First-principles data

| Crystal | System | Theory | Remark | Result |
|---|---|---|---|---|
| quartz-type germanium dioxide | N replacing O, minimum-energy configuration at every charge state | r²SCAN | not checked against measurements | transition level above valence band (0/-1) 2.62 eV; pressure coefficient of the transition level's height above the valence band (0/-1) 0 meV/GPa; pressure coefficient of the transition level's depth below the conduction band (0/-1) 42 meV/GPa |
| uncovered (0001) face of ruthenium | surface Ru atom (bonded to 9 Ru, and to C and Ru of the adsorbate; level with the adsorbate-free surface's top heavy atom) beside intact adsorbed (benzene)(1,3-cyclohexadiene)ruthenium, adsorbate coverage of 0.99 per nm² | r2SCAN+rVV10 | partly dissociated, with a bond stretched by over 18%; at best metastable, as a reacted form is lower | shortest bond length Ru-Ru 2.61 Å; longest bond length Ru-Ru 2.78 Å; bond length Ru-C (to the adsorbate) 2.25 Å; bond length Ru-Ru (to the adsorbate) 2.64 Å |
| CHF3 adsorbed on the fluorinated m-HfO2(-111) surface with a surface F density of 18.3 nm⁻² | adsorbed as the whole molecule, 0.76 per square nanometre | r2SCAN+rVV10 | the surface is metastable, as it has a lower form | net Bader charge on the adsorbate 0.02 e; vacuum level shift on adsorption -0.26 eV |
| wurtzite Al0.67Sc0.33N with 16.7% La on the cation sublattice | (0001) film, +1% biaxial strain, one Al24Sc16La8N48 SQS, single-domain | r²SCAN | not checked against measurements | piezoelectric constant e33 2.20 C/m²; piezoelectric constant e31 -0.65 C/m²; piezoelectric constant e15 -0.40 C/m²; piezoelectric constant e31,f of a clamped film -1.95 C/m² |